DFT results

r2SCAN+rVV10 run on Cs₂Rb₂OI₂ (space group I4/mmm) finished: nearest neighbours (Cs–O) = 2.76 Å, nearest neighbours (Rb–O) = 2.80 Å, nearest neighbours (Rb–I) = 3.78 Å
r2SCAN+U+rVV10 run on KAg₂CrCl₆ (space group R3) finished: nearest neighbours (Cr–Cl) = 2.35 Å, nearest neighbours (Ag–Cl) = 2.65 Å, nearest neighbours (K–Cl) = 2.97 Å
r²SCAN run on Rh₃IrGe₄ (space group Pm) finished: nearest neighbours (Rh–Ge) = 2.47 Å, nearest neighbours (Ir–Ge) = 2.48 Å
r²SCAN run on Ba₄CdRe₂O₁₂ (space group R3m) finished: nearest neighbours (Re–O) = 1.81 Å, nearest neighbours (Cd–O) = 2.17 Å, nearest neighbours (Ba–O) = 2.72 Å
r²SCAN run on Ba₅AgGa₂ (space group I4/mcm) finished: nearest neighbours (Ga–Ga) = 2.51 Å, nearest neighbours (Ba–Ga) = 3.50 Å, nearest neighbours (Ba–Ag) = 3.70 Å
r²SCAN run on Nb12MoSn3 (space group Pmmm) finished: nearest neighbours (Nb–Nb) = 2.48 Å, nearest neighbours (Nb–Mo) = 2.87 Å, nearest neighbours (Nb–Sn) = 2.94 Å
r2SCAN+rVV10 run on C₁₂H₁₁ClO₄S (space group P1̄) finished: nearest neighbours (C–H) = 1.08 Å, nearest neighbours (C–O) = 1.21 Å, nearest neighbours (C–C) = 1.36 Å, nearest neighbours (O–S) = 1.50 Å, nearest neighbours (C–Cl) = 1.75 Å
r²SCAN run on WPt₆In (space group P4/mmm) finished: nearest neighbours (Pt–Pt) = 2.74 Å, nearest neighbours (W–Pt) = 2.74 Å, nearest neighbours (Pt–In) = 2.81 Å
r²SCAN run on Ac2CdRuO6 (space group P21/c) finished: nearest neighbours (Ru–O) = 1.98 Å, nearest neighbours (Cd–O) = 2.25 Å, nearest neighbours (Ac–O) = 2.49 Å
r2SCAN+rVV10 run on diyttrium tritelluride (space group R3̄m) finished: nearest neighbours (Y–Te) = 2.97 Å
r²SCAN run on CaLa₃S₄ (space group Cmmm) finished: nearest neighbours (Ca–S) = 2.86 Å, nearest neighbours (La–S) = 2.92 Å
r2SCAN+rVV10 run on Rb2SrNb6Cl18 (space group R-3) finished: nearest neighbours (Nb–Cl) = 2.46 Å, nearest neighbours (Sr–Cl) = 2.88 Å, nearest neighbours (Rb–Cl) = 3.33 Å
r²SCAN run on Mn₄ZnSnC₂ (space group P6̄m2) finished: nearest neighbours (Mn–C) = 2.00 Å, nearest neighbours (Mn–Zn) = 2.71 Å, nearest neighbours (Mn–Sn) = 2.90 Å
r2SCAN+rVV10 run on Tl₂MnZr₂Te₆ (space group C2/m) finished: nearest neighbours (Mn–Te) = 2.90 Å, nearest neighbours (Zr–Te) = 2.91 Å, nearest neighbours (Tl–Te) = 3.35 Å
r²SCAN run on ZrPd₁₅Sn₄ (space group P4/mmm) finished: nearest neighbours (Pd–Sn) = 2.80 Å, nearest neighbours (Pd–Pd) = 2.81 Å, nearest neighbours (Zr–Pd) = 2.81 Å
r²SCAN run on V₃MnFe₂ (space group P4/mmm) finished: nearest neighbours (V–Fe) = 2.55 Å, nearest neighbours (V–Mn) = 2.59 Å
r2SCAN+U run on V₂O₃F (space group Amm2) finished: nearest neighbours (V–O) = 1.73 Å, nearest neighbours (V–F) = 1.99 Å
r2SCAN+rVV10 run on Cs3NdSm2Te6 (space group C2/m) finished: nearest neighbours (Sm–Te) = 3.16 Å, nearest neighbours (Nd–Te) = 3.19 Å, nearest neighbours (Cs–Te) = 3.77 Å
r2SCAN+rVV10 run on CaSn₄Se₆ (space group P1) finished: nearest neighbours (Sn–Se) = 2.48 Å, nearest neighbours (Ca–Se) = 2.94 Å
r2SCAN+rVV10 run on C30H26Cu3N4O10 (space group P-1) finished: nearest neighbours (H–O) = 0.98 Å, nearest neighbours (H–C) = 1.08 Å, nearest neighbours (C–O) = 1.29 Å, nearest neighbours (N–C) = 1.30 Å, nearest neighbours (C–C) = 1.37 Å, nearest neighbours (Cu–O) = 1.88 Å
r²SCAN run on CsPtO₃ (space group P6₃/mmc) finished: nearest neighbours (Pt–O) = 1.99 Å, nearest neighbours (Cs–O) = 3.19 Å
r2SCAN+rVV10 run on Na3PaSe4 (space group Cmmm) finished: nearest neighbours (Pa–Se) = 2.69 Å, nearest neighbours (Na–Se) = 2.90 Å
r²SCAN run on YAg₃ (space group Pm3̄n) finished: nearest neighbours (Ag–Ag) = 2.72 Å, nearest neighbours (Y–Ag) = 3.04 Å
r2SCAN+rVV10 run on La₃GaBr₃ (space group Pm3̄m) finished: nearest neighbours (La–Br) = 3.05 Å, nearest neighbours (La–Ga) = 3.05 Å
r2SCAN+rVV10 run on germanous chloride (space group C2/c) finished: nearest neighbours (Ge–Cl) = 2.33 Å
r²SCAN run on ZrAl3-type Pd3Tl (space group I4/mmm) finished: nearest neighbours (Pd–Pd) = 2.82 Å, nearest neighbours (Pd–Tl) = 2.83 Å
r²SCAN run on CaYS₂ (space group P6₃/mmc) finished: nearest neighbours (Y–S) = 2.77 Å, nearest neighbours (Ca–S) = 2.85 Å
r²SCAN run on Sr₂Ag₂Sn₃ (space group Cmcm) finished: nearest neighbours (Sn–Sn) = 2.82 Å, nearest neighbours (Ag–Sn) = 2.83 Å, nearest neighbours (Sr–Sn) = 3.41 Å
r2SCAN+rVV10 run on MgBr₂·4H₂O (space group P2₁/c) finished: nearest neighbours (O–H) = 0.97 Å, nearest neighbours (Mg–O) = 2.03 Å, nearest neighbours (H–Br) = 2.32 Å
r²SCAN run on La₂Ni₂Ge₂C (space group C2/m) finished: nearest neighbours (Ni–C) = 1.77 Å, nearest neighbours (Ni–Ge) = 2.37 Å, nearest neighbours (La–C) = 2.74 Å
r²SCAN run on Rh₂GaAl₈ (space group C2/m) finished: nearest neighbours (Al–Al) = 2.43 Å, nearest neighbours (Rh–Al) = 2.52 Å, nearest neighbours (Ga–Al) = 2.61 Å
r²SCAN run on ordered Ba₀.₅Sr₀.₅Pd₅ (space group Pmmm) finished: nearest neighbours (Pd–Pd) = 2.68 Å, nearest neighbours (Sr–Pd) = 3.12 Å, nearest neighbours (Ba–Pd) = 3.18 Å